Computed values

Task: estimate the DFT (r2SCAN) result for Hf4Mn2In5 in P2/m.
Answer: mean field temperature 1090 K, Curie Weiss temperature 1090 K and magnon bandwidth 502 meV

Task: estimate the r2SCAN+rVV10 result for Rb3Ac2PuTe6 in #12.
Answer: energy of formation -1.66 eV per atom

Task: estimate the r2SCAN+U+rVV10 result for Ca4Cu3Am2O8Cl4 in #139.
Answer: mean Bader charge (Ca) 1.59 e, mean Bader charge (Cu) 1.04 e, mean Bader charge (Am) 2.09 e, mean Bader charge (O) -1.30 e and mean Bader charge (Cl) -0.81 e

Task: estimate the DFT (r2SCAN) result for MnP-type ZrTe in Pnma (remark: metallic, and in good metals electrons carry most of the heat).
Answer: electronic thermal conductivity by Wiedemann Franz at 300 K 9.1 W/(m K), bulk over shear modulus 1.84, longitudinal sound speed 4.63 km/s, transverse sound speed 2.60 km/s, mean sound speed 2.89 km/s, Debye temperature 295 K and minimum lattice thermal conductivity 0.64 W/(m K)

Q: What does r2SCAN+rVV10 give for La2YScSb4 in P2/m?
A: The reflectance (450 nm) is 41 %, the reflectance (550 nm) is 39 %, the reflectance (633 nm) is 40 % and the reflectance (650 nm) is 40 %.

Task: estimate the r2SCAN with spin–orbit coupling result for Rb2CaCe2Se6 in #12.
Answer: valence spin splitting 0.00 meV, valence spin splitting coefficient α 0.00 eV Å, conduction spin splitting 0.00 meV and conduction spin splitting coefficient α 0.00 eV Å

Q: What does r2SCAN+rVV10 give for Sr2MgBiP in #36?
A: The electron mass (along a) is 0.17 m_e, the electron mass (along c) is 0.74 m_e and the electron mass (along b) is 0.88 m_e.

Task: estimate the hybrid DFT (HSE06) result for Na2CdRhF8 in #65.
Answer: theoretical band gap 2.28 eV

Task: estimate the DFT (r2SCAN) result for ScZn2In in Amm2.
Answer: energy of formation -0.31 eV per atom

Q: What does DFT (r2SCAN) give for SrMg2 in #227?
A: The mean Bader charge (Sr) is 1.18 e and the mean Bader charge (Mg) is -0.59 e.

Task: estimate the DFT (r2SCAN) result for YMoN3 in P21/m.
Answer: field gradient Vzz (Y) 12.7 ×10²¹ V/m², field gradient's asymmetry (Y) 0.08, field gradient Vzz (Mo) 11.1 ×10²¹ V/m², field gradient's asymmetry (Mo) 0.28, quadrupole coupling size (Mo) 5.92 MHz and highest NQR line (Mo) 1.75 MHz

Task: estimate the DFT (r2SCAN) result for CaCdPb in #189.
Answer: states at Fermi level with spin-orbit coupling 0.19 per eV per atom